{"formula": "Al4CoCuTa4", "sg": "Amm2", "xc": "HSE", "total magnetic moment per atom [μB per atom]": 0.19}
{"formula": "LuScTe2BrCl", "sg": "Pmm2", "case": "+3% biaxial strain in the (001) plane", "xc": "rVV10", "atomic volume [A^3/atom]": 33.1}
{"formula": "BaMg2S2Se", "sg": "Immm", "case": "+3% uniaxial deformation along [001], cell otherwise fixed", "xc": "r²SCAN", "strain energy Es [meV per atom]": 6.449, "axial stress under uniaxial loading (tensile positive) [GPa]": 2.730}
{"formula": "Sr2MnO2Cl2", "sg": "I4/mmm", "case": "-0.8% uniaxial strain along [001]", "xc": "LDA", "total magnetic moment per atom [μB per atom]": 0.62}